B1 P1 Si2 (space group I4̄2d) was studied in PET-MAD-S 1.6+D3(BJ) (machine-learned potential) (remark: without LO-TO splitting), where its top optical phonon equals 763 cm⁻¹. Co1 Ge1 Pt1 (space group F4̄3m) was studied in r2SCAN+SOC, where its calculated band gap equals 0.0 eV. Within GGA-PBEsol, Cu1 Zr4 (space group I4/mmm) is found to have a lowest optical phonon at the zone centre (negative if imaginary) of 81.92 cm⁻¹, a resistivity from phonons at 300 K (in the basal plane) of 41.81 μΩ cm, a resistivity from phonons at 300 K (along c) of 71.22 μΩ cm, an electron-phonon coupling constant λ of 0.495 and an electrons' mean free path at 300 K of 3.776 nm. When unstrained MgSiN2 (Pna21) is measured, the density is 3140 kg/m³, or 3.14 g/cm³ (ceramic, 300 K). Within r2SCAN meta-GGA, chalcopyrite magnesium silicon nitride (space group I4̄2d) ([110] axis strained uniaxially by +4.5%) is found to have a lattice constant a of 4.707 Å, a lattice constant c of 7.681 Å, a density of 3.140 g/cm³, a mean distance to the nearest neighbour of 1.839 Å, a shortest distance from Si to its first shell of neighbours of 1.749 Å and a longest distance from Si to its first shell of neighbours of 1.757 Å. Cl1 Te1 Tl3 (space group C2/m) was studied in HSE06 hybrid DFT, where its calculated smallest direct gap equals 1.237 eV. Within DFT-LDA, Cl1 Li1 O4 (space group I4̄2m) is found to have a bulk modulus of 37 GPa. Within HSEsol, Ga1 Sc2 Zr1 (space group P4/mmm) is found to have a volume of 21 Å³ per atom. CrB-type niobium monoboride was studied in r2SCAN meta-GGA (remark: without LO-TO splitting), where its top optical phonon equals 604 cm⁻¹. Within SCAN, Cu2 Mg1 Si1 Te4 (space group I4̄2m) is found to have a calculated smallest direct gap of 1.037 eV. Within r2SCAN meta-GGA, B2 La1 O1 Rh2 (space group I4/mmm) is found to have a density of states within about 0.2 eV of the Fermi level of 0.336 states/eV per atom. Within AM05, In1 Zn2 (space group I4/mmm) (remark: doubtful) is found to have a mean Fermi velocity of 15.32 10⁵ m/s. Within r2SCAN+D3(BJ)-ATM, K3 Lu1 O8 Ta2 (space group P3̄m1) (cell parameters taken from K₃LuV₂O₈) is found to have a lowest optical phonon at the zone centre (negative if imaginary) of -58.58 cm⁻¹, a mean electronic relative permittivity of 3.187, a long-wavelength refractive index (mean over directions) of 1.785 and a birefringence (extraordinary less ordinary index) of 0.060. Ag1 Cd1 K1 S1 Se1 (space group P1̄) was studied in optB88-vdW, where its volume equals 27 Å³ per atom. Within PET-OMat-S (machine-learned potential), Au1 P1 Sr2 (space group R3̄m) is found to have an elastic constant C44 of 24.02 GPa, a Poisson's ratio (Hill average) of 0.232, a longitudinal speed of sound in a polycrystal of 3.265 km/s, a transverse speed of sound in a polycrystal of 1.928 km/s and an elastic Debye temperature of 200.3 K. Ca2 I6 Sr1 (space group P6̄) was studied in r2SCANh, where its calculated band gap equals 3.9 eV. Within GGA-PBEsol, Th4N4BrCl3 (space group I4mm) is found to have a bulk modulus of 87 GPa. Within TM, At3 K1 Na2 (space group P3̄m1) is found to have a hole mass (harmonic mean over directions) of 0.716 m_e. Fe2 Nb9 Ru1 (space group C2/m) (-1% (001) biaxial strain) was studied in LDA (VWN), where its density of states within about 0.4 eV of the Fermi level equals 0.832 states/eV per atom. NbVS5 (space group Pnma) was studied in PET-OMAD-S (machine-learned potential), where its volume equals 30 Å³ per atom. Al2 As4 In3 N1 (space group Cm) was studied in r2SCAN meta-GGA, where its volume equals 23 Å³ per atom. Within GGA-PBEsol, YZrSnC (space group P-3m1) is found to have a density of states within about 0.2 eV of the Fermi level of 0.394 states/eV per atom, a shear modulus (Hill average) of 67.34 GPa, a Young's modulus (Hill average) of 167.1 GPa, an elastic constant C11 of 197.7 GPa, an elastic constant C12 of 63.62 GPa and an elastic constant C13 of 60.67 GPa. Ru1 Te1 Ti1 (space group F4̄3m) was studied in DFT-LDA, where its volume equals 18 Å³ per atom. Bi3 Cs3 S1 Se5 (space group Cm) was studied in OFR2, where its mean electron mass equals 0.20 electron masses. Within r2SCAN meta-GGA, Zr3GeSn2 (space group P3m1) is found to have a density of 6.300 g/cm³, a mean distance to the nearest neighbour of 2.787 Å, a lattice constant a of 3.870 Å, a lattice constant c of 11.86 Å and a mean distance from the Zr site to its 4 nearest neighbours of 2.824 Å. Co4 Hf1 Mo1 (space group F4̄3m) was studied in r2SCAN meta-GGA, where its lattice constant a equals 6.678 Å, its density equals 11.38 g/cm³ and its mean distance to the nearest neighbour equals 2.496 Å. Within MACE-MPA-0 (machine-learned potential), Ga4 Hf1 Pt2 Zr1 (space group Amm2) is found to have an energy of formation of -0.7 eV per atom. La1 Ni1 O4 (space group P1̄) ([001] axis strained uniaxially by +2%) was studied in r2SCAN meta-GGA, where its volume equals 13 Å³ per atom. Within r2SCAN meta-GGA, Al1 Mg1 Mn2 Sc1 (space group I4̄m2) is found to have a density of states within about 0.4 eV of the Fermi level of 0.759 states/eV per atom, a spin polarisation near the Fermi level of -23.88 % and a largest spin moment on one atom of 1.947 μB. Within MS0, VMo3 (space group Fm-3m) is found to have a volume of 15 Å³ per atom. Ga1 In1 Li2 Te4 (space group I4̄) (under 8 GPa pressure) was studied in r2SCAN meta-GGA, where its lowest optical phonon at the zone centre (negative if imaginary) equals 25.82 cm⁻¹. Al2 K1 Na1 Po3 Te1 (space group C2) was studied in r2SCAN+SOC, where its volume equals 33 Å³ per atom. Cd2 Cs2 S1 Se2 (space group C2/m) (+1% (100) biaxial strain) was studied in GW (G0W0@r2SCAN), where its calculated smallest direct gap equals 2.667 eV.